DFT results

Crystal  Space group  Case  Functional  Remark  Result
In3AsSeS  C2  -  r²SCAN  -  density of states within about 0.4 eV of the Fermi level 0.266 states/eV per atom; highest zone-centre vibration of the computed cell 183.2 cm⁻¹
Hf4S3Se3Te2  P3m1  -  LDA  -  density of states within about 0.4 eV of the Fermi level 0.228 states/eV per atom
SrIrIn2  Cmcm  -  r²SCAN  -  density of states within about 0.4 eV of the Fermi level 0.489 states/eV per atom
B2 RhAl  Pm-3m  -  PBEsol  -  density of states within about 0.4 eV of the Fermi level 0.347 states/eV per atom
Co3InC  Pm-3m  -  PBEsol  -  density of states within about 0.4 eV of the Fermi level 0.871 states/eV per atom; highest zone-centre vibration of the computed cell 718.9 cm⁻¹
ZrTa3Si4Te4  I4mm  (001) in-plane biaxial strain of +1.2%  GAM  -  density of states within about 0.4 eV of the Fermi level 0.396 states/eV per atom
ZrMoCN  P31m  -  r2SCAN+SOC  -  density of states within about 0.4 eV of the Fermi level 0.437 states/eV per atom
Co4Ni2Al5In  I4/mmm  -  BEEF-vdW  -  density of states within about 0.4 eV of the Fermi level 0.591 states/eV per atom; energy of mixing from Co2NiAl3 and Co2NiIn3 in the P4/mmm structure 49.87 meV/atom
Hf3Al5B  R32  -  OFR2  -  density of states within about 0.4 eV of the Fermi level 0.380 states/eV per atom
ordered Sn0.25Ge1.75C  P3m1  under uniaxial strain of +1% in the [11-20] direction, other dimensions fixed  GFN1-xTB (tight binding)  -  density of states within about 0.4 eV of the Fermi level 0.133 states/eV per atom; energy relative to the unstrained cell 0.767 meV/atom; uniaxial stress, positive in tension 1.576 GPa
In2Ga2N3As  Cm  -  OFR2  -  density of states within about 0.4 eV of the Fermi level 0.116 states/eV per atom
Nb6RuAlC4  P-6m2  -  SCAN+rVV10  -  density of states within about 0.4 eV of the Fermi level 0.438 states/eV per atom
TiMo2Ga9  Fmmm  constrained to the TiMo2Al9 lattice  r2SCAN+rVV10  -  density of states within about 0.4 eV of the Fermi level 0.371 states/eV per atom
CrRu2In  R-3m  -  PBEsol  not the ground state  density of states within about 0.4 eV of the Fermi level 1.015 states/eV per atom; shear modulus (Hill average) 85.64 GPa; Young's modulus (Hill average) 228.0 GPa; elastic constant C11 344.7 GPa; elastic constant C12 178.9 GPa; elastic constant C13 154.2 GPa
Sc4AsP2Bi  P2/m  -  SCAN+rVV10  -  density of states within about 0.4 eV of the Fermi level 0.182 states/eV per atom
ZnWSe4  C2/c  3 GPa  HSE06  doubtful: the average over energy may be far from the value at the Fermi level itself, and can even change the other way  density of states within about 0.4 eV of the Fermi level 0.177 states/eV per atom
TiMoTe4  Pmmn  -  r²SCAN  -  density of states within about 0.4 eV of the Fermi level 0.637 states/eV per atom
SrCaLa2Pt8  C2/m  -  HISS  -  density of states within about 0.4 eV of the Fermi level 0.503 states/eV per atom; energy of mixing from CaLaPt4 and SrLaPt4 in the Immm structure 2.793 meV/atom
V3ZrS5Te3  P3m1  -  BEEF-vdW  -  density of states within about 0.4 eV of the Fermi level 0.717 states/eV per atom; spin polarisation near the Fermi level 67.27 %; largest spin moment on one atom 1.286 μB
CuScBiCrO6  Cm  -  r2SCAN+rVV10  -  density of states within about 0.4 eV of the Fermi level 0.198 states/eV per atom; spin polarisation near the Fermi level 96.92 %; largest spin moment on one atom 1.948 μB
MgCr2O5  Cmcm  -  HSE06  -  density of states within about 0.4 eV of the Fermi level 0.113 states/eV per atom; spin polarisation near the Fermi level 100 %; largest spin moment on one atom 1.782 μB
ordered NbSe0.5S1.5  Cm  -  HSE06+D3(BJ)  -  density of states within about 0.4 eV of the Fermi level 0.460 states/eV per atom
Ti2CoN  Cmcm  -  r²SCAN  -  density of states within about 0.4 eV of the Fermi level 0.785 states/eV per atom; highest zone-centre vibration of the computed cell 584.4 cm⁻¹
TaPt2  I4/mmm  -  WC  -  density of states within about 0.4 eV of the Fermi level 0.402 states/eV per atom
Ta5Pt  P2/m  -  HSE06  -  density of states within about 0.4 eV of the Fermi level 0.649 states/eV per atom
TiMo3S6Te2  P3m1  (0001) in-plane biaxial strain of +1.5%  r2SCAN-L  -  density of states within about 0.4 eV of the Fermi level 0.208 states/eV per atom
Al6CuNi5  Immm  -  PBEsol  -  density of states within about 0.4 eV of the Fermi level 0.416 states/eV per atom; shear modulus (Hill average) 77.29 GPa; Young's modulus (Hill average) 195.8 GPa; highest zone-centre vibration of the computed cell 397.7 cm⁻¹; energy of mixing from AlCu and AlNi in the P6/mmm structure -4.185 meV/atom; Poisson's ratio (Hill average) 0.267
In4Co4BiSb3  P-43m  -  PBEsol  -  density of states within about 0.4 eV of the Fermi level 0.746 states/eV per atom
GeCSi6  Pm  -  PBEsol  -  density of states within about 0.4 eV of the Fermi level 0.119 states/eV per atom; highest zone-centre vibration of the computed cell 689.2 cm⁻¹; energy of mixing from GeSi3 and CSi3 in the P2/m structure 19.74 meV/atom
CGe2Pb5  I-42m  -  PBEsol+D3(BJ)  -  density of states within about 0.4 eV of the Fermi level 0.284 states/eV per atom
Co4HfV3  Im-3m  -  WC  -  density of states within about 0.4 eV of the Fermi level 1.134 states/eV per atom; spin polarisation near the Fermi level 57.28 %; largest spin moment on one atom 1.110 μB
HgSbP  P3m1  -  HSE06+D3(BJ)  -  density of states within about 0.4 eV of the Fermi level 0.079 states/eV per atom